First-principles data

Ca2HfO4 in Pbam, no. 55, (111) surface; DFT (r2SCAN) (remark: on (111), next to Ca and O); barrier to splitting gaseous H2 in r2SCAN 0.06 eV; barrier to splitting adsorbed H2 in r2SCAN 0.21 eV; transition-state energy for splitting H2 in r2SCAN 0.06 eV; energy of H2's fragments side by side in r2SCAN -0.21 eV
SiS2F12 in R-3, no. 148; r2SCAN+rVV10; hole self-trapping energy 1.92 eV; depth of the self-trapped hole's level 5.09 eV; hole hopping barrier 1.29 eV